DFT results

* orthorhombic TaReOs (space group #40): PBE formation energy 0.02 eV per atom
* tetragonal Sc$_2$Al (space group #139), spin polarisation off: r²SCAN volume 21.2 Å³ per atom
* orthorhombic Cs$_2$Be$_3$S$_4$ (space group #72): PBE density 3.53 g/cm³, cohesive energy 3.86 eV/atom
* SrLa4Ge3 (space group P-6c2): r²SCAN volume 31.2 Å³ per atom